Simulation summary

* tetragonal InNbTa (space group I4mm): PET-OMat-S (machine-learned potential) ΔEf 0.08 eV atom⁻¹